Simulation summary

r2SCAN run on InAl2Si3C3N3 in P31m finished: mean atomic volume = 11.1 Å³ per atom
r2SCAN run on PdRb2Br3I in Amm2 finished: mean atomic volume = 39.5 Å³ per atom